First-principles data

Ag3AuO6 in P1 | TM | m$_{h}$* (harmonic average over directions) 2.790 m_0